Calculated properties

Na<sub>2</sub>Li<sub>4</sub>AcScP<sub>4</sub> in C2/m / r²SCAN+rVV10 (remark: doubtful: it includes the strain energy of another functional's geometry) / mixing energy relative to NaLi<sub>2</sub>AcP<sub>2</sub> and NaLi<sub>2</sub>ScP<sub>2</sub> in the P-3m1 structure: 53.49 meV/atom